r2SCAN gives Y3Ag2Zn2 [C2/m] a states at the Fermi level of 0.56 per eV per atom.

r2SCAN predicts that FeNi4Cu2 [C2/m] has a mean Bader charge (Fe) of 0.50 e, a mean Bader charge (Ni) of -0.12 e and a mean Bader charge (Cu) of -0.02 e.

r2SCAN gives BaCa2LaCo [P4/mmm] a nearest neighbours (La–Co) of 2.63 Å, a nearest neighbours (Ca–Co) of 2.98 Å and a nearest neighbours (Ba–Ca) of 3.97 Å.

r2SCAN gives tetragonal Aurivillius-phase barium bismuth titanate a field gradient Vzz (Ba) of 3.07 ×10²¹ V/m², a field gradient's asymmetry (Ba) of 0.00, a quadrupole coupling size (Ba) of 17.5 MHz and a highest NQR line (Ba) of 8.75 MHz.

r2SCAN gives Mg5Ag2 [C2/c] a width of hyperbolic range of 0.00 eV and a mean interband ε2 from 800 to 2500 nm of 40.

r2SCAN gives Sc2GeSe [R-3m] an absorption of a small sphere in water (400 to 700 nm) of 16 μm²/μm³ and an absorption of a small sphere in water (700 to 1350 nm) of 5.3 μm²/μm³.

r2SCAN gives TmMn6Ga2Sn4 [P6/mmm] (remark: 4f moments left out) a log moment slope with log volume of 0.96 and a hydrostatic bulk modulus of 66.5 GPa.

r2SCAN+rVV10 gives Ba2PtUS6 [I4/m] an electron mass (in the ab plane) of 48 m_e.

HSE06 predicts that NaPbGaF6 [P312] has a calculated band gap of 6.2 eV.

r2SCAN+U predicts that FrMnVF6 [Imma] has a mean spins with what they induce (Mn) of 5 μB and a mean spins with what they induce (V) of 2 μB.

r2SCAN predicts that BaY2AgAu2In3 [Amm2] has a states at the Fermi level of 0.44 per eV per atom.

r2SCAN+rVV10 gives BaIrGa [P4/nmm] a states at the Fermi level of 0.090 per eV per atom.

HSE06 predicts that CsKTcI6 [P312] has a calculated least direct gap of 2.23 eV.

r2SCAN gives LaFe2Ga2C [P4/mmm] a mean spins with what they induce (Fe) of 2.04 μB.

r2SCAN predicts that MgWFe4 [F-43m] has a colour CIELAB (L*) of 80, a colour CIELAB (a*) of -2, a colour CIELAB (b*) of -2 and a colour CIELAB (C*) of 3.

r2SCAN gives RbNaY2F8 [Pmmm] an energy above hull of 66 meV/atom, a cohesive energy of 5.37 eV/atom and a density of 4.07 g/cm³.

r2SCAN gives Y6P2SeS3 [C2/m] a states at the Fermi level of 0.31 per eV per atom.

r2SCAN gives CaAuGe [Pnma] a nearest neighbours (Au–Ge) of 2.58 Å, a nearest neighbours (Ca–Au) of 3.06 Å and a nearest neighbours (Ca–Ge) of 3.08 Å.

HSE06 gives YAgS2 [P-421m] a calculated least direct gap of 2.23 eV and a calculated band gap with spin-orbit coupling of 2.22 eV.

r2SCAN+rVV10 predicts that La2CuScTe5 [Cmc21] has an elastic constant (C11) of 109 GPa, an elastic constant (C12) of 37.3 GPa, an elastic constant (C13) of 41.3 GPa, an elastic constant (C22) of 93.1 GPa, an elastic constant (C23) of 35.8 GPa and an elastic constant (C33) of 86.2 GPa.

r2SCAN gives Co4Rh [I4/m] an elastic constant (C11) of 317 GPa, an elastic constant (C12) of 135 GPa, an elastic constant (C13) of 179 GPa, an elastic constant (C33) of 275 GPa, an elastic constant (C44) of 148 GPa and an elastic constant (C66) of 104 GPa.

r2SCAN+U+rVV10 gives CrNbI6 [Cm] an electron density of states mass of 2.0 m_e, an effective density of conduction states at 300 K of 7.1e+19 per cm³, a distance to the next conduction band of its spin of 0.10 eV, a hole mass of 9.2 m_e, a hole density of states mass of 9.2 m_e and an effective density of valence states at 300 K of 7.1e+20 per cm³.

r2SCAN gives sodium calcium orthophosphate [Cmcm] a distance to the next valence band of 0.03 eV.

r2SCAN gives Ba3In4Ge4 [Immm] a mean Bader charge (Ba) of 1.21 e, a mean Bader charge (In) of 0.00 e and a mean Bader charge (Ge) of -0.91 e.

r2SCAN+rVV10 gives MgH4S2I2 [Cmm2] a field gradient Vzz (I) of -14.9 ×10²¹ V/m², a field gradient's asymmetry (I) of 0.25, a quadrupole coupling size (I) of 247 MHz and a highest NQR line (I) of 73.3 MHz.

r2SCAN gives CsRhF6 [R-3] a field gradient Vzz (F) of 18.0 ×10²¹ V/m² and a field gradient's asymmetry (F) of 0.48.

r2SCAN predicts that Ag3SnP7 [P21/m] has an electron effective mass of 0.42 m_e.

r2SCAN gives Sc3AgN [Imma] a field gradient Vzz (Ag) of -4.91 ×10²¹ V/m², a field gradient's asymmetry (Ag) of 0.04, a field gradient Vzz (N) of -0.17 ×10²¹ V/m², a field gradient's asymmetry (N) of 0.93, a quadrupole coupling size (N) of 0.085 MHz and a highest NQR line (N) of 0.084 MHz.

r2SCAN gives La12Ru6Sn [Im-3] a plasma frequency of 2.07 eV, a rms Fermi velocity of 2.26 ×10⁵ m/s and a resistivity times mean free path of 29.0 ×10⁻¹⁶ Ω m².

r2SCAN+SOC gives CaAl2Se4 [I422] a r2SCAN gap with the coupling of 3.26 eV.

r2SCAN shifted to the HSE06 gap gives RbNp(SO4)2 [P21/c] a refractive index at 589 nm (at 23° from c) of 1.65, a refractive index at 589 nm (at 47° from a) of 1.67 and a refractive index at 589 nm (along b) of 1.67.

r2SCAN+U gives lead manganite [C2/c] an energy above hull of 91 meV/atom, a density of 8.72 g/cm³ and a formation energy with spin-orbit coupling of -1.539 eV/atom.